Simulation summary

* interstitial H in amorphous In-Ga-Sn-Zn oxide (In:Ga:Sn:Zn = 2:1:1:2), 145-atom sample no. 6: r2SCAN (remark: a learned potential made the glass; not checked against measurements) arithmetic mean of the energies at all O sites, relative to the lowest-energy form found, at charge +1 1.09 eV, root-mean-square deviation of the site energy from its mean over all O sites, q = +1 0.39 eV
* GeH2(OH)-GeH3 germanium cluster model with its Ge-Ge bond oxidized by H2O2 and F⁻ in aqueous solution, 3 extra waters included explicitly, relative to the preassociated etchant at 1 M, single-step oxidation path: B3LYP-D4/C-PCM (remark: this method missed its lab check; ωB97M-V's barriers for Ge and SiGe are far above those from measured etch rates) Gibbs free energy increase at 25 °C between the two points that define the ωB97M-V barrier 118.8 kJ mol⁻¹
* HfZrO4 (hafnium zirconium oxide) in Pc, monoclinic, Sr(Hf)-N(O) complex, polar orthorhombic phase, Hf and Zr in alternate (001) planes, charge +2, at a 3-fold site of O, C1 symmetry, local vibrational mode: the highest of 2: r2SCAN (remark: its lab check passed, but had no case like this) harmonic wavenumber shift Δν for ¹⁵N-for-¹⁴N substitution at the defect's nitrogen atom -22.3 cm-1
* β-Si3N4(0001) with 6.0 NH2/nm² and 6.0 NH/nm², band of the Si-N stretch of NH2 bonded to Hf and Si (the higher in wavenumber of 2 such; 3 modes per cell) at the reacting site after the step N-H* + HfBr4 → N-HfBr3* + HBr, in-plane cell area of 1.5 nm²: rev-vdW-DF2 (remark: such values missed their lab check in r2SCAN+rVV10; the product may have lower forms) intensity-weighted harmonic frequency ΣI_iω_i/ΣI_i 790 cm-1
* Cl-terminated m-HfO2(-111) (9.2 Cl nm⁻²), reaction Hf* + 4 Cl* + 4 H2O(g) → Hf vacancy + Hf(OH)4(g) + 4 HCl(g) at a top Hf atom (originally bonded to 4 O and 3 Cl), surface area of 1.31 nm² per cell: r2SCAN+rVV10 (remark: this method missed its lab check on which materials etch; includes the strain of a crowded layer; may include a rearrangement of the surface) overall reaction energy per removed atom 3.01 eV
* quartz (SiO2) in P3_221, trigonal, V(O)-Zr(Si) complex, net magnetization 0 μB (q = 0), 1 μB (q = -1): HISS ΔQ in the one-dimensional configuration coordinate diagram (0/-1) 2.34 amu^½ Å, max. atomic displacement, 0/-1 0.19 angstrom
* clean buckled-dimer Ge(100)-p(2×2), reaction SiH3* → SiH2* + H* (further dissociation; following SiH3(NiPr2) → SiH3* + NiPr2*; the grafted Si is bonded to one Ge of the surface), A = 1.28 nm² per surface cell: r2SCAN+rVV10 (remark: a state may be no true minimum) interatomic distance of the newly created H-Ge bond in the reaction product 1.54 angstrom, interatomic distance of the newly created Si-Ge bond in the reaction product 2.46 angstrom
* C-type Y2O3, Al(Y) defect, 6-fold O-coordinated Y site, mean distance 2.28 Å, total magnetic moment 1 μB for q = +1 and 0 μB for q = 0: HISS ΔQ in the one-dimensional configuration coordinate diagram (+1/0) 2.69 amu^½ Å, max. atomic displacement, +1/0 0.16 angstrom
* product complex for the gas-phase ligand-exchange reaction In(CH3)3 + SiF4 → In(CH3)2F + SiF3CH3, singlet spin state: r2SCAN-D4//ωB97X-D3(BJ) (remark: not checked against measurements) H(298 K) − ΣH(free reactants, 298 K) -50.0 kJ mol⁻¹
* second transition state in the aqueous cleavage of the Si-C bond of Si(OH)F2-CH3 (a cluster model of a low-k organosilicate) by water (helped by NH3), 3 further explicit waters, etchant at 1 mol/L, associative path; at this point: Si-C breaks and H transfer: ωB97M-V/SMD//B3LYP-D4 Si–C(leaving group) Wiberg bond index 0.36, partial charge on the central Si from IAO population analysis 1.95 e, IAO atomic charge on the departing C atom -0.83 e
* amorphous In-Ga-Zn oxide (In:Ga:Zn = 5:1:3), Zn atom (neighbours O at 1.94, 1.95 and 1.97 Å; H at 1.66 Å; nearest metal Zn at 2.77 Å; 1.66 Å from the defect) at an O vacancy holding two H (charge 0; as two H on metals; the missing O was bonded to 2 In and 2 Zn; nearest metals In at 2.1 Å, Zn at 2.3 Å, In at 2.4 Å, Zn at 2.6 Å and Zn at 3.7 Å): r2SCAN ΔSCF (remark: not checked against measurements; a learned potential made the glass) ΔBE(Zn 2p) relative to the Zn mean in the defect-free film 0.28 eV
* bare monoclinic ZrO2(-111), O atom (bonded to 2 O, and to Zr of the surface) of intact adsorbed O3, coverage 0.75 per nm²: r2SCAN ΔSCF on r2SCAN+rVV10 geometries (remark: not checked against measurements; less sure, as electrons probably drifted into a level that the hole pulls down) O 1s CLS vs. O bonded to 2 O in gas-phase O3 -7.21 eV, ΔBE_fs(O 1s) relative to O bonded to 2 O in gas-phase O3 -3.27 eV
* hydrolytic Si–O bond scission of Si(OH)3-OH by H3O⁺ in aqueous acid, 1 further explicit water, etchant at 1 mol/L, associative path: PBE0-D3(BJ)/SMD//B3LYP-D4 (remark: this method missed its lab check; with so few waters the separated reactants lie too high, so the etchant seems too reactive) complexation free energy at 25 °C (reactant complex minus separated reactants) 18.0 kJ mol⁻¹, ΔG(INT) vs. separated reactants (adduct, 25 °C) 60.5 kJ mol⁻¹, Gibbs free energy of the product complex relative to the separated reactants at 25 °C 18.2 kJ mol⁻¹
* N-doped CdTe (F-43m, 4.5×10²⁰ cm⁻³, 3.12% of Te sites substituted), periodic impurity array (q = 0), undoped r2SCAN+rVV10 latt. params., w/o SOC: r2SCAN (remark: the same calculation in HSE06 missed its lab check) Burstein–Moss shift ΔEBM (undoped host, rigid bands, same hole concentration) 0.247 eV, optical mass m_opt of the pristine host in the rigid-band approximation (RBA) at equivalent hole doping 0.614 mₑ, bare plasma frequency ωp of the pristine host under rigid-band p-type doping to the same carrier density 1.01 eV
* GaN(10-10) with each surface Ga terminated by one F and each surface N by one H, etch step *GaF + *NH + HF(g) + HF(g) → *GaF-F + *NH-H + HF(g) (HF splitting its H-F bond over GaF and NH, with a second HF as the proton's relay), simulation cell of 0.99 nm²: HSE06-D3(BJ)//r2SCAN+rVV10 (remark: not checked against measurements; a higher saddle may lie on the way; a lower path may exist; the saddle covers only a later part of the step) Ea (from the adsorbed state) 2.46 eV, TS energy relative to isolated reactants 1.41 eV
* GaSb (F-43m) with Ge on 1.56% of the Ga sites (2.7×10²⁰ cm⁻³), periodic array of neutral dopants, at the undoped r2SCAN+rVV10 lattice, no spin-orbit coupling: LAK on r2SCAN geometries (remark: the same calculation in HSE06 missed its lab check) optical bandgap increase with EF raised rigidly in the undoped host bands to give the same electron count 0.387 eV, optical effective mass of the undoped host in the rigid-band approximation at the same electron concentration 0.162 mₑ, unscreened plasma energy Ep for an equal density of conduction electrons in the frozen band structure of the undoped crystal 1.53 eV